DFT results

Crystal  Symmetry  System  Functional  Remark  Result
monoclinic HfO2  P21/c  Hg on Hf's site, net spin 1 μB at charge -3 and 0 μB at charge -4, in a metastable form at charge -4  DD-r²SCAN  one charge is never the lowest (negative U); the host also self-traps holes; such values missed their lab check  vertical transition energy for radiative hole capture, initial charge state -4 3.46 eV
Si-I  -  Hf interstitial, total spin moment of 3 μB in the +1 charge state and 2 μB in the 0 charge state  HISS  the spin is unsure; such values missed their lab check  E_em^vert (e⁻ capture, initial q = +1) 0.20 eV; optical ionization energy (vertical) for electron detrapping from charge 0 0.33 eV; vertical transition energy for radiative hole capture, initial charge state 0 1.09 eV; vertical photoionisation energy for hole release from charge state +1 1.22 eV
beta-Si3N4  P63/m  Si on N's site next to a vacancy of N, on the N site with 3 Si neighbours at a mean 1.74 Å and the N site with 3 Si neighbours at a mean 1.74 Å, net spin 1 μB at charge -1 and 0 μB at charge -2  DD-r²SCAN  one charge is never the lowest (negative U); such values missed their lab check  E_em^vert (e⁻ capture, initial q = -1) 1.88 eV; optical ionization energy (vertical) for electron detrapping from charge -2 3.47 eV; vertical transition energy for radiative hole capture, initial charge state -2 3.48 eV; vertical photoionisation energy for hole release from charge state -1 5.07 eV
4H-SiC  -  O interstitial, overall spin moment 1 μB when the defect charge is +1, 0 μB when it is 0, metastable arrangement when it is 0  HISS  such values missed their lab check  E_em^vert (e⁻ capture, initial q = +1) 1.30 eV; vertical photoionisation energy for hole release from charge state +1 2.38 eV